{"formula": "monoclinic Li7Mg5Ni4Ag2", "sg": "Cm", "xc": "DFT-HSE06", "remark": "doubtful: it includes the strain energy of another functional's geometry", "formation energy referenced to the P-3m1 phases of Mg6Ni2Ag and Li6Ni2Ag [meV/atom]": -18.94}